The reaction Si-H* + Hf(MeCp)2Me2 → Si-Hf(MeCp)2Me* + CH4 (Hf(MeCp)2Me2 = dimethylbis(methylcyclopentadienyl)hafnium) on H-terminated Si(100)-(2×1), one H per surface dimer atom (surface cell area 1.18 nm²) was studied in rev-vdW-DF2//r²SCAN+rVV10 (remark: r2SCAN+rVV10 missed its lab check on barriers; crowded by its periodic images), where its activation barrier from the adsorbed state equals 0.94 eV.
Within ωB97M-V//r²SCAN+rVV10, the reaction Mo(CO)5* + H2 → Mo(CO)5(H2) (which leaves the surface) on amorphous SiO2 with 4.1 OH per nm², carrying the product of Mo(CO)6 → Mo(CO)5* + CO (1.45 nm² cell) (remark: not checked against measurements; one patch of a glass that a learned potential made; the slab has a lower form) is found to have an activation barrier from the adsorbed state of 0.41 eV, an ETS − E(separated reactants) of 0.36 eV, a reaction energy to the adsorbed products, relative to the separated reactants of -0.02 eV, an overall reaction energy, separated reactants to separated products of 0.79 eV and an energy required to desorb the gaseous product of 0.81 eV.